Calculated properties

Tl2WO6 (P321, #150) by HSE -> heat of formation -1.23 eV atom⁻¹
PtSiS (Pbca, #61) by r2SCAN+rVV10 -> heat of formation -0.83 eV atom⁻¹
Nd7ThRu8O24 (Pm, #6) by r²SCAN -> heat of formation -2.39 eV atom⁻¹
KBa3BiTe2 (Cc) by r²SCAN -> heat of formation -1.58 eV atom⁻¹
PdMo13S26 (R3, #146) by HSE06+D3 -> heat of formation -0.91 eV atom⁻¹
NaMn2Si2Te6 (P-31c, #163) by r²SCAN -> heat of formation -0.38 eV atom⁻¹
Ba3Ge4 (Cmcm) by r²SCAN -> heat of formation -0.64 eV atom⁻¹
Bi2O3 (Fd-3m) by r²SCAN -> heat of formation -1.24 eV atom⁻¹; vs expt.: Bi2O3 (monoclinic, P21/c): formation enthalpy -574 kJ/mol, or -1.19 eV/atom (298 K)
Li2CuGaAl2Ge6N12 (Pc) by r²SCAN -> heat of formation -0.57 eV atom⁻¹
LaNb3O6 (P6_322, #182) by r²SCAN -> heat of formation -2.99 eV atom⁻¹
Sr9Ag3Ir8O36 (R3, #146) by r²SCAN -> heat of formation -1.49 eV atom⁻¹
Na3Sr2LuW4Re2O24 (I-4, #82) by HSE -> heat of formation -2.31 eV atom⁻¹